Q: What does DFT (r2SCAN) give for a neutral Pd vacancy (V_Pd) in intermetallic FePd₂Cu [#123] (32 atoms/cell)?
A: The near-Fermi-level density of states (DOS, window half-width ≈ 0.4 eV) is 0.595 states/eV per atom, the spin polarisation of the electronic states near the Fermi level is -56.12 %, the net μ_spin per cell is 29.76 μB and the highest spin magnetic moment among all atomic sites is 3.377 μB.

Task: estimate the DFT (r2SCAN) result for intermetallic BaLa₂Co [#160] (remark: without LO-TO splitting).
Answer: highest optical phonon frequency at Γ 143 cm⁻¹